r2SCAN+D4 run on HeLiBr [P63mc] finished: ρ_calc = 2.71 g/cm^3, ΔE vs. competing phases = 78 meV atom⁻¹
r2SCAN+U run on MnP2O7 [C2] finished: atomic volume = 10.6 A^3/atom